- tetragonal MoNiAu2 (space group P4mm): PBEsol elastic Debye temperature θD 272.4 K